First-principles data

We ran RPBE on r2SCAN geometries on the recoil ejection of F from the surface of TiN(111), with a full layer of F in the places of the next N (kick along the outward normal to the F atom, which has 3 F-Ti bonds to the surface and lies 0.02 Å below the highest atom, 0.93 nm² cell at 0 K) (remark: not checked against measurements) and found that its single-point removal energy of neutral F with no geometry optimization is 5.90 eV. We ran r²SCAN on an O atom (bonded to 1 Ga and 2 Zn; to 1 In, 1 Ga and 1 Zn without the defect; 2.97 Å from the defect) at interstitial H (charge -1; as a hydroxyl; nearest metals Ga at 2.3 Å, Zn at 2.4 Å, In at 2.7 Å, Zn at 2.8 Å and In at 2.9 Å) in amorphous In-Ga-Zn-O (In:Ga:Zn = 5:1:3) (remark: not checked against measurements; a learned potential made the glass; it may ionize in a larger cell; metals trap two of the electrons, and in HSE06 such forms are almost never as stable as charge +1; includes a lasting rearrangement of the glass; without the cell's charged background, about 0.2 eV higher per unit of positive charge; with the core hole its sign may differ) and found that its initial-state chemical shift of the O 1s binding energy from its mean in the defect-free film is -0.66 eV and its ΔEB(O 1s, initial state) with respect to the same site in the defect-free cell is -0.02 eV. We ran ωB97M-V/SMD//B3LYP-D4 on the aqueous oxidation of the Si-Si bond of Si(OH)3-SiF3 (a cluster model of silicon) by peracetic acid (3 further explicit waters, etchant at 1 mol/L, multistep oxidation) (remark: this method missed its lab check) and found that its contribution of the gas-phase electronic energy to Δ‡G at T = 25 °C is 0.8 kJ mol⁻¹, its implicit solvation contribution to the free energy barrier at 25 °C is -31.6 kJ mol⁻¹, its zero-point energy contribution to the Gibbs free energy of activation at 25 °C is 4.3 kJ mol⁻¹, its finite-temperature enthalpy correction to the Gibbs free energy barrier (without ZPVE) at 25 °C is -1.9 kJ mol⁻¹ and its −TΔS‡ at 25 °C is 60.0 kJ mol⁻¹. When Si–Si bond cleavage in the SiGe cluster model Si(OH)₃-Si(GeH₃)₃ by OH⁻ in aqueous solution (3 further explicit waters, etchant at 1 mol/L, associative path) is calculated with LC-ωPBE-D3(BJ)/SMD//B3LYP-D4 (remark: this method missed its lab check; in ωB97M-V/SMD it lies below a neighboring minimum, so is no barrier from that side), the Gibbs free energy of TS2 (Si–Si bond cleavage) relative to the separated reactants at 25 °C is 24.1 kJ mol⁻¹.